pair of neutral Cr and Hf atoms in vacuum, lowest electronic state found, relative to the separate atoms
functional: scalar-relativistic MP2
remark: not checked against measurements; lacks spin-orbit coupling, which matters here; far from CCSD(T), as second order isn't enough
interaction energy at a separation of 1.2 Å: 34.75 eV
interaction energy at a separation of 1.3 Å: 16.64 eV
interaction energy at a separation of 1.4 Å: 5.576 eV

amorphous phase of In-Ga-Zn-O with 3:2:1 cation stoichiometry, Ga atom (neighbours O at 1.80, 1.80 and 1.87 Å; nearest metal In at 2.99 Å; 2.08 Å from the defect) at an O vacancy (charge +1; the missing O was bonded to 1 In and 2 Ga; nearest metals Ga at 1.8 Å, Ga at 2.1 Å, In at 2.6 Å, Ga at 3.3 Å and Zn at 3.6 Å)
functional: r²SCAN
remark: a learned potential made the glass; it may ionize in a larger cell; this form is never the stable one in HSE06
integrated s spin density within the atom's PAW sphere: 0.018 electrons
on-site p spin magnetisation within the PAW radius: 0.023 electrons
d-orbital spin population in the atom's PAW sphere: 0.008 electrons

Ru(0001) (clean surface), reaction Ru(tmm)(CO)3 → C7H5O3Ru* + H* (by C-H scission; Ru(tmm)(CO)3 = tricarbonyl(trimethylenemethane)ruthenium) at a full inhibitor layer of 1,2,4-triazole (bound by triazole → C2H3N3*; 3.8 per nm²), 1.57 nm² cell, gas at 10 Pa
functional: transition-state theory on optB88-vdW//r²SCAN+rVV10
remark: not checked against measurements; with estimated vibrations
Arrhenius activation energy for reaction from the adsorbed state (250 °C): 1.29 eV
log10 of the rate constant from the adsorbed state in s⁻¹ at 250 °C: 0.0
decadic logarithm of the reverse reaction rate constant, k in s⁻¹, at 250 °C: 6.2
decadic logarithm of the reaction probability per incident molecule at 250 °C: -11.1

AlB2-type zirconium diboride (space group P6/mmm), r2SCAN structure
functional: HSE06 + Boltzmann transport with a constant mean free path
remark: not checked against measurements
transverse orbital magnetoresistance ratio averaged over three axes for field times mean free path of 100 T nm: 1.8 %
transverse orbital magnetoresistance ratio averaged over three axes for field times mean free path of 1000 T nm: 76 %
relative resistivity change from orbital motion in a longitudinal magnetic field, averaged over three axes at Bℓ = 100 T nm: 1.5 %
relative resistivity change from orbital motion in a longitudinal magnetic field, averaged over three axes at Bℓ = 1000 T nm: 42 %